Computed values

formula & space group & method & ΔH$_{f}$ [eV/atom] \\
\hline
trigonal gold copper indium silicide AuCuIn$_{2}$Si$_{4}$ & P3m1, No. 156 & BEEF-vdW & 0.36 \\
orthorhombic Cs$_{2}$CaMgAg$_{2}$S$_{4}$ & C222, No. 21 & HSE06 hybrid DFT & -1.20 \\